Calculated properties

orthorhombic Ca3MgNiN3 (space group #38) | the learned potential PET-OMATPES, at its own relaxed structure and not DFT's | MLIP-relaxed volume: 17.04 Å3/atom | formation energy from a machine learning potential at its own optimized geometries: -0.764 eV per atom | MLIP energy above competing phases (MLIP-relaxed structures): 108 meV atom⁻¹